HSE run on Li2TlGaSe4 in I-42m, +3% shear strain between [001] and [110] finished: average electron effective mass = 0.17 m_0
MACE-MPA-0 (machine-learned potential) run on trigonal VCo4Si5 in P3m1 finished: G_VRH = 48.33 GPa, isotropic Young's modulus in the Voigt–Reuss–Hill (VRH) scheme = 131.8 GPa, C11 = 216.3 GPa, C12 = 161.9 GPa, C13 = 112.0 GPa, C33 = 239.8 GPa
GGA-PBEsol run on tetragonal YMnCuAs2 in I-4m2 (remark: not the ground state) finished: calculated Eg = 0.00 eV
rSCAN run on tetragonal Ba2AgHg4Sb3 in P-4m2 finished: calculated Eg = 0.00 eV
GGA-PBEsol run on hexagonal ZnHgSb in P6_3mc finished: atomic volume = 23.7 Å³ per atom
MS-B86bl run on Hf3Cr2C2N3 in R3m finished: magnetic moment per atom = 0.40 μB per atom
r²SCAN run on tetragonal Fe2Rh8Zn2SnPb3 in I4/mmm, +1.6% strain along the [001] axis, no transverse cell relaxation finished: calculated Eg = 0.00 eV
LDA run on RbAgCu2H4 in F-43m finished: atomic volume = 12.2 Å³ per atom
HSE06+D3 run on WSSe in P3m1, +1.5% biaxial strain in the (0001) plane finished: a = 3.252 Å, unit-cell parameter c = 19.20 Å, mass density = 8.353 g/cm^3, average nearest-neighbor distance = 2.457 Å, shortest S–X distance (X in the first shell) = 2.409 Å, longest S bond length in the first coordination shell = 2.416 Å
MS2 run on tetragonal AuAlSnSe4 in I-4 finished: average electron effective mass = 0.13 m_0
HSE run on tetragonal TiNbGa2As2 in P4mm finished: atomic volume = 16.8 Å³ per atom
GGA-PBEsol run on trigonal SrVAsO6 in P312 finished: atomic volume = 12.7 Å³ per atom
GGA-PBEsol run on Ta3CrW2C3 in P3m1 finished: lowest ω_opt(Γ) (< 0 if imaginary) = 57.40 1/cm
LDA run on trigonal Ga3Al5N7P in P3m1 (remark: doubtful: it includes the strain energy of another functional's geometry) finished: heat of formation = -1.08 eV atom⁻¹
r²SCANh run on trigonal Mg2BeCd3Te6 in P3m1, -1% isotropic strain within the (0001) plane finished: calculated Eg = 2.12 eV
HSE run on rhombohedral Mg2InN in R-3m (remark: without LO-TO splitting) finished: ω_max(Γ) = 500 1/cm